First-principles data

We ran PBEsol on the (11-20) surface of ordered ZnS0.75Te0.25 [R3m] (7.8-Å-thick slab) and found that its ionisation energy is 5.55 eV. We ran r2SCAN on S substituting for Br in a sheet of CdMn2Br6 (1 in 24) and found that its ionisation energy is 6.22 eV. When S-site As (site 2 of 2) in a sheet of ordered MoSSe0.5Te0.5 (12.5% As doping) is calculated with r2SCAN (remark: doubtful), the ionisation energy is 5.25 eV. Measurements on SnS (Pnma) find an ionisation energy of 4.71 eV (single crystal, 300 K, XPS). When an atomically thin sheet of tin monosulfide [Cmc21] (1 monolayer) is calculated with r2SCAN, the ionisation energy is 4.92 eV. When the (010) surface of Cd2BeMgTe4 [Cm] (8.8-Å-thick slab) is calculated with r2SCAN, the ionisation energy is 5.71 eV. When the (100) surface of Ca2AsH [P4/nmm] (4.4-Å-thick slab) is calculated with SCAN+rVV10, the ionisation energy is 3.76 eV. We ran HISS on the (001) surface of inverse perovskite Ba3GeO [Pnma] (7.4-Å-thick slab) and found that its ionisation energy is 1.81 eV. We ran N12-SX on a sheet of GaAlSeS [P3m1] (1 layer) (remark: doubtful) and found that its ionisation energy is 5.93 eV. When a sheet of GeSeTe [P21/m] (1 layer) is calculated with LDA, the ionisation energy is 4.78 eV. We ran HSE06 on the (100) surface of AcZnAsO [P4/nmm] (8.3 Å film) and found that its ionisation energy is 3.95 eV. We ran vdW-DF2 on the (110) surface of Sr3PbTe4 [P4/mmm] (9.8 Å film) and found that its ionisation energy is 4.78 eV. We ran HSE06+D3 on an atomically thin sheet of InSbSe3 [Cmc21] (2 layers thick) and found that its ionisation energy is 5.46 eV. We ran PBEsol on a sheet of InGeS3 and found that its ionisation energy is 5.61 eV. When the (010) surface of Ba4SbBr5 [C2/m] (9.8-Å-thick slab) is calculated with PBEsol, the ionisation energy is 4.04 eV. When the (110) surface of B2NP [Pmc21] (5.0-Å-thick slab) is calculated with HSE06, the ionisation energy is 5.91 eV. We ran r²SCAN+D3(BJ) on I-site Br in a sheet of ZrS2I2 (on 1 of 12 sublattice sites) and found that its ionisation energy is 6.37 eV. Experimentally, TiO2 (anatase, I41/amd) has an ionisation energy of 7.3 eV (valence band maximum relative to vacuum). We ran r2SCAN on the (010) surface of brookite TiO2 [Pbca] (4.6 Å film) and found that its ionisation energy is 8.45 eV. When a slab model of the (110) surface of Ga2Cs2As2O (about 8 Å thick, orientation given in the ordered crystal's axes, with potassium in place of the outermost cesium) is calculated with HSE06, the ionisation energy is 3.82 eV. When a sheet of SnPtS2Se2 [Cm] (2 layers) is calculated with optB86b-vdW (remark: doubtful), the ionisation energy is 5.24 eV. When an atomically thin sheet of SnZr2Hf2S10 [C2/m] (2 layers thick) is calculated with LDA, the ionisation energy is 6.54 eV. We ran PBEsol on Cl-site S in a sheet of LiO2Cl (on 1 of 8 sublattice sites) (remark: doubtful) and found that its ionisation energy is 4.27 eV. When the (010) surface of TaTlSe3 [Pnma] (7.2-Å-thick slab) is calculated with HSE06, the ionisation energy is 6.07 eV. When the (100) surface of ReLaK2N4 [I-4] (15.2-Å-thick slab) is calculated with r2SCAN, the ionisation energy is 3.69 eV. We ran PBEsol on the (11-20) surface of hafnium(IV) nitride [R-3m] (5.1-Å-thick slab) and found that its ionisation energy is 3.26 eV.